trigonal EuCrTeO6 [P-31c]; r²SCAN; one-dimensional r.m.s. amplitude of vibration of europium atoms at 0 K: 0.033 Å; one-dimensional r.m.s. amplitude of vibration of chromium atoms at 0 K: 0.037 Å; one-dimensional r.m.s. amplitude of vibration of tellurium atoms at 0 K: 0.029 Å; one-dimensional r.m.s. amplitude of vibration of oxygen atoms at 0 K: 0.055 Å
rhombohedral Sr2BiIn3O8 [R3m], at 600 K; r²SCAN; frequency at which the normalised accumulated lattice thermal conductivity reaches 50%: 39 cm⁻¹; frequency at which the normalised accumulated lattice thermal conductivity reaches 90%: 137 cm⁻¹